Computed values

r2SCAN run on Ta3Zr2HfN6 (P3m1, trigonal) finished: density of states within about 0.4 eV of the Fermi level = 0.292 states/eV per atom
r2SCAN run on Fe3Ge2 (C2/m) finished: density of states within about 0.4 eV of the Fermi level = 0.488 states/eV per atom, spin polarisation near the Fermi level = -12.30 %, largest spin moment on one atom = 2.441 μB
PBEsol run on MnSc3Mg2S8 (R-3m, rhombohedral), Bi_Mg, 1 in every 4 substituted finished: density of states within about 0.4 eV of the Fermi level = 0.142 states/eV per atom, spin polarisation near the Fermi level = 82.64 %, net spin moment of the cell = 9 μB, largest spin moment on one atom = 4.084 μB
SG4 run on Ni3W (Pm-3n, cubic), Pt_Ni, Pt doping level: 8.33% finished: density of states within about 0.4 eV of the Fermi level = 0.401 states/eV per atom
r2SCAN run on SnMgBa4 (P4/mmm, tetragonal) finished: density of states within about 0.4 eV of the Fermi level = 0.884 states/eV per atom
WC run on D019 Ti3Sn (P63/mmc) finished: density of states within about 0.4 eV of the Fermi level = 1.260 states/eV per atom
optPBE-vdW run on Pd5Au6 (C2/m), Pt substituting for Pd (next to 6 Au and 6 Pd), 1 in 15 finished: density of states within about 0.4 eV of the Fermi level = 0.782 states/eV per atom
r2SCAN run on SnMo3S7Te (P3m1, trigonal), Sb_Mo (site 1 of 3), Sb doping level: 16.7% finished: density of states within about 0.4 eV of the Fermi level = 0.127 states/eV per atom
HSE06 run on Ca3GeN (Pm-3m, cubic) finished: density of states within about 0.4 eV of the Fermi level = 0.544 states/eV per atom
r²SCAN+SOC run on AlInAu2Pd2Ti2 (P-4m2, tetragonal), v_Al[0], 32 atoms/cell (remark: doubtful: the average over energy may be far from the value at the Fermi level itself, and can even change the other way) finished: density of states within about 0.4 eV of the Fermi level = 0.589 states/eV per atom
HSE12s run on Sn4Si4C3Ge5 (P1), Bi substituting for Ge (site 1 of 5), 1 in 10 finished: density of states within about 0.4 eV of the Fermi level = 0.098 states/eV per atom
HSE06 run on NbTa2Sb (P4_2/mmc, tetragonal), Ti_Nb, 1 in every 8 substituted finished: density of states within about 0.4 eV of the Fermi level = 0.461 states/eV per atom
HSE06 run on Ir6CrTi (P-6m2, hexagonal), Ni_Ir (site 2 of 2), 1 in every 18 substituted finished: density of states within about 0.4 eV of the Fermi level = 0.416 states/eV per atom
r²SCAN+rVV10 run on tetrataenite (FeNi) finished: density of states within about 0.4 eV of the Fermi level = 0.614 states/eV per atom, spin polarisation near the Fermi level = -57.95 %, largest spin moment on one atom = 2.962 μB; vs experimental value: Fe0.5Ni0.5 (alloy, Fm-3m): ordered moment 2.54 μB (single crystal, for Fe, 300 K, disordered, neutron scattering)
WC run on Zn4WHf (F-43m, cubic) (remark: doubtful: the average over energy may be far from the value at the Fermi level itself, and can even change the other way) finished: density of states within about 0.4 eV of the Fermi level = 0.659 states/eV per atom
vdW-DF-cx run on L12 Rh3V, In_V, 1 in every 8 substituted finished: density of states within about 0.4 eV of the Fermi level = 0.782 states/eV per atom